Simulation summary

| Compound | Symmetry | System | Functional | Remark | Result |
|---|---|---|---|---|---|
| YMn2Si2 | I4/mmm | (100) surface, 7.7 Å film | vdW-DF-C09 | - | electronic density of states near the Fermi level (within about 0.2 eV) 0.666 states/eV per atom; spin polarization P close to the Fermi level -22.26 %; maximum local spin moment 2.774 μ_B |
| ScSbSe2Te | Cm, monoclinic | freestanding sheet, 1-layer | LDA | doubtful | ionization potential 5.37 eV |
| ordered Sn0.5Ge0.5 | P3m1, trigonal | - | PBEsol | - | electronic density of states near the Fermi level (within about 0.4 eV) 0.142 states/eV per atom |
| Hf2PdSi2 | Immm | (100) surface, 3.8 Å film | r²SCAN+SOC | - | calculated bandgap 0.00 eV |
| intermetallic TaNb2 | I4/mmm, tetragonal | (001) surface plane, 19.7 Å thick | HSE06 | doubtful: it includes the strain energy of another functional's geometry | surface energy σ 2.43 J m-2 |
| intermetallic RuCuPt3Al2 | I4mm, tetragonal | - | MACE-MPA-0 (machine-learned potential) | - | V/N 14.6 Å^3/atom |
| LiMnIrO6 (lithium manganese iridium oxide) | P312, trigonal | (11-20) surface plane, 7.5 Å thick | PBEsol | - | surface energy σ 0.52 J m-2 |
| LuB2C | Pbam, orthorhombic | neutral C_B (next to 2 B and 1 C), 32-atom cell, μi = μi(pure element) | HSE06 | doubtful: it includes the strain energy of another functional's geometry | ΔEf 1.39 eV |